Relaxed structures from a DFT study of interstitial N at the 30° Shockley partial in C (Fd-3m)

They can include metastable forms and reference structures, such as a clean host or a free molecule. Learned potentials proposed many of the starting structures, and made any amorphous part.

The defect in the dipole's cell (C576N, charge -3), relaxed in r2SCAN:
577
Lattice="13.4648 -12.3769 0.6472 12.7765 12.3769 -0.4994 0 0 10.0687" pbc="T T T"
C 7.853 5.924 -0.181
C 10.805 3.851 -0.059
C 16.609 4.385 -0.067
C 12.252 5.907 -0.056
C 16.603 5.915 -0.08
C 9.327 6.429 -0.116
C 18.048 6.434 -0.121
C 9.345 7.976 -0.099
C 9.394 1.781 -0.025
C 13.762 1.799 0.016
C 10.839 2.308 -0.017
C 15.196 2.321 -0.003
C 15.17 3.861 -0.038
C 12.259 4.366 -0.045
C 13.707 6.421 -0.049
C 13.72 7.96 -0.037
C 10.823 8.482 -0.049
C 15.17 8.471 -0.043
C 10.874 10.023 -0.005
C 15.198 10.01 -0.008
C 12.344 10.541 0.026
C 8.117 -0.299 0.142
C 12.389 -0.265 0.089
C 9.505 0.233 0.083
C 13.817 0.255 0.07
C 11.02 -2.332 0.169
C 8.144 -1.859 0.216
C 16.829 -1.783 0.178
N 20.559 0.109 0.195
C 18.381 -4.351 0.31
C 6.735 -3.944 0.319
C 6.736 -2.457 0.31
C 5.277 -4.428 0.38
C 19.859 -3.815 0.383
C 19.872 -2.227 0.37
C 3.855 -1.859 0.47
C 21.488 -1.843 0.572
C 3.891 -0.28 0.56
C 21.765 -0.326 0.616
C 2.513 0.251 0.62
C 2.634 1.816 0.739
C 25.902 -0.266 0.758
C 24.492 0.257 0.777
C 4.132 2.319 0.803
C 4.161 3.867 0.862
C 21.642 2.37 0.992
C 21.672 3.898 1.007
C 5.641 4.366 0.974
C 7.118 6.453 1.042
C 8.6 3.845 1.134
C 18.769 4.429 1.134
C 18.771 5.94 1.121
C 6.029 -0.436 1.206
C 7.179 1.747 1.151
C 20.14 1.985 1.173
C 8.632 2.297 1.184
C 17.349 2.351 1.228
C 12.993 3.854 1.226
C 17.333 3.886 1.188
C 10.064 4.365 1.175
C 14.439 4.371 1.219
C 10.058 5.911 1.163
C 14.432 5.908 1.207
C 11.524 6.423 1.196
C 15.879 6.424 1.19
C 11.54 7.965 1.212
C 15.887 7.955 1.198
C 13.004 8.477 1.231
C 14.555 -0.256 1.344
C 11.649 0.248 1.339
C 15.973 0.268 1.325
C 19.975 0.573 1.311
C 11.582 1.793 1.268
C 15.925 1.815 1.264
C 13.024 2.312 1.262
C 13.044 10.02 1.272
C 14.5 10.536 1.277
C 11.758 -10.551 1.375
C 13.211 -10.032 1.381
C 13.24 -8.489 1.428
C 14.702 -7.976 1.446
C 13.231 -3.864 1.448
C 13.194 -2.323 1.415
C 10.286 -1.822 1.427
C 14.633 -1.802 1.407
C 10.223 -0.276 1.366
C 18.764 -0.156 1.388
C 7.349 0.2 1.359
C 10.343 -7.969 1.47
C 10.35 -6.436 1.484
C 14.712 -6.432 1.467
C 11.798 -5.921 1.465
C 16.175 -5.916 1.498
C 11.786 -4.383 1.458
C 16.165 -4.368 1.49
C 8.886 -3.888 1.505
C 17.628 -3.839 1.529
C 8.861 -2.352 1.474
C 17.596 -2.289 1.485
C 19.058 -1.716 1.531
C 19.115 -6.445 1.617
C 7.45 -5.938 1.569
C 7.449 -4.419 1.565
C 6.011 -1.909 1.557
C 20.594 -4.358 1.686
C 4.556 -3.914 1.662
C 4.574 -2.392 1.676
C 22.086 -3.879 1.8
C 4.742 0.215 1.795
C 22.136 -2.344 1.852
C 23.623 -1.827 1.911
C 1.795 -0.271 1.86
C 0.382 0.255 1.891
C 23.723 -0.259 2.014
C 22.299 0.275 2.02
C 4.867 1.768 2.058
C 22.358 1.834 2.177
C 6.386 2.252 2.302
C 6.382 3.829 2.281
C 20.947 4.417 2.302
C 7.852 5.922 2.337
C 19.468 2.47 2.422
C 19.479 3.951 2.389
C 7.854 4.359 2.353
C 16.602 5.919 2.44
C 9.326 6.429 2.404
C 18.048 6.441 2.4
C 9.341 7.978 2.421
C 9.386 1.78 2.496
C 13.762 1.8 2.535
C 18.061 1.863 2.502
C 10.836 2.306 2.502
C 15.194 2.323 2.518
C 10.803 3.85 2.458
C 15.169 3.863 2.482
C 12.258 4.366 2.473
C 16.608 4.388 2.455
C 12.252 5.908 2.462
C 13.707 6.422 2.469
C 13.721 7.962 2.481
C 10.818 8.485 2.469
C 15.175 8.474 2.474
C 10.862 10.029 2.516
C 15.21 10.015 2.508
C 12.333 10.543 2.543
C 13.919 -10.553 2.625
C 12.392 -0.265 2.608
C 16.687 -0.235 2.621
C 9.467 0.236 2.614
C 13.817 0.255 2.591
C 18.063 0.303 2.597
C 11.034 -10.03 2.66
C 15.389 -10.036 2.652
C 11.061 -8.488 2.705
C 15.425 -8.493 2.705
C 12.516 -7.975 2.698
C 12.525 -6.434 2.717
C 13.979 -5.919 2.721
C 13.967 -4.377 2.715
C 11.054 -3.873 2.718
C 15.42 -3.858 2.727
C 11.023 -2.332 2.686
C 15.38 -2.315 2.69
C 8.121 -1.839 2.737
C 12.455 -1.81 2.663
C 16.822 -1.782 2.701
C 8.026 -0.304 2.669
C 16.899 -7.986 2.754
C 8.178 -6.443 2.802
C 16.91 -6.433 2.774
C 9.624 -5.926 2.758
C 18.38 -5.917 2.839
C 9.616 -4.395 2.75
C 18.377 -4.353 2.825
C 6.715 -3.9 2.841
C 6.703 -2.355 2.832
C 5.273 -4.416 2.9
C 19.852 -3.819 2.893
C 19.849 -2.242 2.875
C 3.889 -1.858 2.985
C 21.381 -1.769 3.089
C 3.996 -0.301 3.065
C 2.559 0.246 3.12
C 25.876 -0.265 3.271
C 21.52 -0.218 3.286
C 24.455 0.26 3.298
C 2.644 1.811 3.25
C 4.137 2.312 3.315
C 4.164 3.864 3.376
C 20.217 0.429 3.519
C 21.658 2.376 3.496
C 21.674 3.9 3.524
C 5.642 4.364 3.489
C 20.223 1.895 3.608
C 18.77 5.942 3.644
C 7.117 6.454 3.557
C 7.156 1.74 3.677
C 8.624 2.291 3.704
C 8.596 3.843 3.651
C 12.993 3.853 3.744
C 17.332 3.888 3.712
C 10.062 4.364 3.692
C 14.439 4.371 3.738
C 18.769 4.434 3.658
C 10.057 5.911 3.68
C 14.431 5.907 3.725
C 11.523 6.423 3.713
C 15.878 6.423 3.709
C 11.538 7.967 3.728
C 15.886 7.953 3.717
C 13.003 8.478 3.747
C 18.927 -0.197 3.835
C 11.652 0.248 3.85
C 11.584 1.793 3.784
C 15.924 1.816 3.789
C 13.024 2.312 3.78
C 17.347 2.352 3.752
C 13.042 10.022 3.785
C 14.5 10.537 3.789
C 11.743 -10.55 3.891
C 13.203 -10.032 3.897
C 13.236 -8.49 3.945
C 13.193 -2.323 3.934
C 10.288 -1.822 3.939
C 14.631 -1.802 3.927
C 10.229 -0.276 3.875
C 14.551 -0.256 3.871
C 7.273 0.201 3.942
C 15.966 0.267 3.854
C 10.344 -7.969 3.987
C 14.7 -7.975 3.963
C 10.35 -6.436 4.001
C 14.711 -6.432 3.984
C 11.797 -5.921 3.982
C 16.175 -5.916 4.015
C 11.786 -4.383 3.975
C 16.166 -4.368 4.007
C 8.886 -3.889 4.016
C 13.23 -3.865 3.965
C 17.629 -3.839 4.045
C 8.863 -2.352 3.986
C 17.597 -2.289 4.001
C 19.063 -1.735 4.035
C 19.115 -6.445 4.132
C 7.451 -5.938 4.079
C 7.449 -4.42 4.072
C 20.59 -4.355 4.2
C 4.552 -3.918 4.186
C 4.565 -2.399 4.213
C 5.986 -1.905 4.168
C 22.075 -3.862 4.307
C 22.102 -2.311 4.36
C 23.608 -1.817 4.425
C 1.8 -0.272 4.363
C 4.665 0.221 4.378
C 0.379 0.256 4.394
C 5.975 -0.432 4.532
C 23.717 -0.256 4.538
C 22.305 0.276 4.572
C 4.847 1.777 4.586
C 22.363 1.836 4.701
C 6.379 2.264 4.822
C 6.379 3.832 4.8
C 20.951 4.411 4.815
C 19.512 2.398 4.903
C 19.499 3.911 4.885
C 7.853 4.361 4.87
C 7.852 5.925 4.852
C 9.324 6.433 4.917
C 18.049 6.435 4.92
C 9.338 7.986 4.932
C 9.394 1.781 5.009
C 18.099 1.838 4.999
C 10.839 2.308 5.018
C 15.197 2.321 5.037
C 10.805 3.85 4.975
C 15.17 3.861 5.001
C 12.259 4.366 4.989
C 16.61 4.386 4.974
C 12.252 5.907 4.978
C 16.603 5.916 4.959
C 13.707 6.421 4.985
C 13.719 7.96 4.997
C 10.817 8.487 4.983
C 15.17 8.471 4.991
C 10.858 10.03 5.029
C 15.198 10.01 5.025
C 13.917 -10.553 5.137
C 12.388 -0.265 5.129
C 16.737 -0.238 5.114
C 9.505 0.233 5.118
C 13.817 0.254 5.112
C 18.157 0.289 5.077
C 13.763 1.799 5.055
C 12.335 10.544 5.057
C 11.034 -10.028 5.179
C 15.39 -10.037 5.166
C 11.062 -8.488 5.223
C 15.425 -8.494 5.219
C 12.516 -7.974 5.215
C 12.525 -6.434 5.234
C 13.98 -5.918 5.239
C 13.969 -4.376 5.232
C 11.053 -3.872 5.236
C 15.422 -3.857 5.244
C 11.02 -2.332 5.204
C 15.385 -2.314 5.207
C 12.453 -1.81 5.181
C 16.832 -1.783 5.214
C 8.117 -0.299 5.176
C 16.899 -7.988 5.27
C 8.177 -6.442 5.319
C 16.91 -6.434 5.291
C 9.623 -5.926 5.275
C 9.614 -4.394 5.268
C 18.378 -4.354 5.342
C 6.736 -2.457 5.346
C 8.144 -1.859 5.251
C 18.381 -5.918 5.356
C 5.277 -4.427 5.419
C 6.735 -3.944 5.355
C 19.853 -3.821 5.41
C 19.853 -2.246 5.394
C 3.856 -1.858 5.503
C 21.382 -1.767 5.616
C 3.892 -0.28 5.591
C 2.515 0.251 5.65
C 25.888 -0.265 5.785
C 21.526 -0.217 5.824
C 24.465 0.26 5.814
C 2.634 1.817 5.771
C 4.132 2.32 5.836
C 4.161 3.867 5.896
C 21.663 2.373 6.016
C 21.676 3.897 6.043
C 5.642 4.366 6.008
C 20.238 1.869 6.131
C 7.118 6.454 6.074
C 6.029 -0.436 6.24
C 20.25 0.412 6.157
C 7.179 1.749 6.184
C 8.631 2.298 6.218
C 8.6 3.846 6.167
C 17.344 3.876 6.223
C 10.063 4.365 6.208
C 18.782 4.406 6.167
C 10.058 5.911 6.194
C 14.432 5.908 6.242
C 18.777 5.928 6.158
C 11.524 6.422 6.227
C 15.879 6.424 6.226
C 11.541 7.964 6.242
C 15.888 7.956 6.232
C 18.952 -0.201 6.349
C 11.582 1.793 6.303
C 15.941 1.811 6.3
C 13.024 2.312 6.297
C 17.37 2.339 6.259
C 12.993 3.853 6.261
C 14.44 4.371 6.254
C 13.005 8.477 6.262
C 13.047 10.019 6.3
C 14.503 10.536 6.307
C 11.748 -10.549 6.408
C 13.207 -10.032 6.414
C 14.637 -1.801 6.443
C 10.222 -0.277 6.402
C 14.568 -0.257 6.382
C 7.348 0.201 6.394
C 11.648 0.247 6.375
C 16 0.266 6.359
C 13.238 -8.489 6.461
C 10.345 -7.97 6.505
C 14.701 -7.976 6.48
C 10.351 -6.437 6.519
C 14.712 -6.432 6.501
C 11.798 -5.92 6.499
C 16.176 -5.916 6.532
C 11.787 -4.383 6.492
C 16.167 -4.368 6.524
C 8.886 -3.89 6.539
C 13.232 -3.864 6.482
C 8.861 -2.353 6.509
C 13.196 -2.322 6.45
C 17.601 -2.29 6.517
C 10.286 -1.822 6.462
C 7.452 -5.942 6.604
C 7.449 -4.421 6.6
C 17.631 -3.84 6.562
C 6.011 -1.909 6.591
C 19.067 -1.737 6.551
C 19.115 -6.444 6.65
C 20.592 -4.356 6.717
C 4.556 -3.913 6.697
C 4.574 -2.391 6.71
C 22.079 -3.866 6.823
C 4.742 0.215 6.828
C 22.112 -2.318 6.875
C 23.62 -1.82 6.941
C 1.802 -0.271 6.885
C 0.394 0.256 6.914
C 23.743 -0.259 7.056
C 22.322 0.275 7.09
C 4.868 1.768 7.092
C 22.371 1.838 7.219
C 6.386 2.253 7.335
C 6.383 3.829 7.315
C 20.956 4.405 7.334
C 19.521 2.383 7.428
C 19.505 3.903 7.407
C 7.854 4.36 7.386
C 7.853 5.923 7.369
C 9.327 6.428 7.431
C 18.051 6.436 7.431
C 9.345 7.974 7.445
C 9.386 1.78 7.53
C 18.106 1.835 7.517
C 10.835 2.306 7.536
C 15.201 2.32 7.548
C 10.803 3.85 7.492
C 15.172 3.86 7.514
C 12.258 4.366 7.506
C 16.613 4.383 7.485
C 12.252 5.908 7.495
C 16.605 5.916 7.472
C 13.708 6.422 7.502
C 13.722 7.962 7.514
C 10.825 8.48 7.496
C 15.175 8.474 7.508
C 10.877 10.019 7.538
C 15.211 10.015 7.54
C 12.394 -0.265 7.641
C 16.747 -0.24 7.634
C 9.466 0.236 7.648
C 13.823 0.254 7.622
C 18.173 0.291 7.595
C 13.766 1.799 7.568
C 12.347 10.54 7.569
C 13.923 -10.552 7.655
C 11.042 -10.028 7.698
C 15.392 -10.035 7.684
C 11.065 -8.487 7.741
C 15.426 -8.492 7.738
C 12.518 -7.973 7.733
C 13.97 -4.376 7.749
C 11.023 -2.333 7.721
C 15.387 -2.313 7.724
C 12.456 -1.81 7.697
C 16.837 -1.784 7.731
C 8.025 -0.304 7.703
C 16.9 -7.985 7.788
C 8.18 -6.45 7.837
C 12.526 -6.433 7.751
C 16.911 -6.433 7.809
C 9.625 -5.929 7.793
C 13.981 -5.918 7.756
C 9.616 -4.397 7.785
C 11.055 -3.873 7.752
C 15.424 -3.856 7.761
C 8.121 -1.84 7.772
C 18.382 -5.917 7.874
C 5.274 -4.418 7.933
C 18.38 -4.353 7.86
C 6.716 -3.901 7.875
C 19.857 -3.82 7.929
C 6.703 -2.356 7.866
C 19.858 -2.245 7.911
C 3.89 -1.858 8.019
C 21.401 -1.78 8.127
C 3.998 -0.3 8.099
C 2.562 0.246 8.152
C 25.915 -0.266 8.29
C 21.591 -0.237 8.312
C 24.521 0.256 8.31
C 2.646 1.812 8.284
C 4.138 2.312 8.349
C 4.165 3.865 8.41
C 21.675 2.373 8.541
C 5.643 4.365 8.523
C 21.682 3.899 8.564
C 7.119 6.454 8.593
C 7.156 1.74 8.711
C 20.243 1.902 8.67
C 8.624 2.291 8.738
C 8.596 3.843 8.685
C 17.339 3.881 8.735
C 10.062 4.364 8.726
C 18.776 4.419 8.678
C 10.058 5.91 8.713
C 18.774 5.934 8.668
C 11.524 6.422 8.746
C 15.879 6.423 8.741
C 11.584 1.793 8.817
C 15.932 1.812 8.812
C 13.025 2.312 8.812
C 17.359 2.343 8.772
C 12.994 3.853 8.776
C 14.44 4.37 8.77
C 14.432 5.907 8.758
C 11.542 7.964 8.76
C 15.886 7.953 8.75
C 13.006 8.477 8.78
C 13.048 10.02 8.818
C 14.504 10.536 8.823
C 11.764 -10.549 8.922
C 13.213 -10.029 8.93
C 10.228 -0.276 8.908
C 14.56 -0.257 8.893
C 18.906 -0.203 8.869
C 11.653 0.247 8.882
C 15.983 0.266 8.87
C 20.298 0.404 8.893
C 13.241 -8.487 8.979
C 10.349 -7.968 9.024
C 14.703 -7.974 8.997
C 10.352 -6.436 9.037
C 14.713 -6.43 9.019
C 11.799 -5.92 9.017
C 16.176 -5.915 9.05
C 11.787 -4.383 9.01
C 16.168 -4.367 9.042
C 8.886 -3.89 9.05
C 13.232 -3.864 8.999
C 8.863 -2.352 9.019
C 13.195 -2.323 8.967
C 17.602 -2.292 9.037
C 10.288 -1.822 8.973
C 14.635 -1.802 8.958
C 7.273 0.201 8.977
C 7.452 -5.941 9.11
C 7.449 -4.422 9.105
C 17.632 -3.84 9.081
C 19.069 -1.739 9.071
C 19.116 -6.444 9.167
C 20.595 -4.354 9.236
C 4.552 -3.918 9.219
C 4.564 -2.399 9.246
C 5.986 -1.905 9.202
C 22.092 -3.882 9.332
C 22.145 -2.356 9.382
C 23.654 -1.838 9.443
C 1.808 -0.272 9.399
C 4.664 0.221 9.413
C 0.394 0.256 9.428
C 23.83 -0.273 9.526
C 22.484 0.241 9.538
C 5.974 -0.432 9.566
C 4.846 1.777 9.621
C 22.396 1.823 9.734
C 6.379 3.832 9.834
C 20.95 4.414 9.85
C 6.378 2.264 9.856
C 19.487 2.433 9.949
C 19.491 3.93 9.917
C 7.853 4.36 9.904
C 18.075 1.852 10.03
C 16.711 -0.238 10.141
C 18.107 0.297 10.114
C 13.925 -10.553 10.172
C 11.051 -10.025 10.216
C 15.394 -10.037 10.201
C 15.384 -2.314 10.24
C 12.453 -1.81 10.214
C 11.068 -8.486 10.259
C 15.427 -8.493 10.254
C 12.52 -7.972 10.251
C 16.901 -7.987 10.305
C 12.527 -6.433 10.269
C 16.912 -6.433 10.326
C 9.623 -5.925 10.31
C 13.981 -5.918 10.273
C 9.614 -4.393 10.302
C 13.969 -4.376 10.266
C 11.053 -3.872 10.27
C 15.422 -3.857 10.278
C 8.177 -6.44 10.353
C 18.382 -5.917 10.392
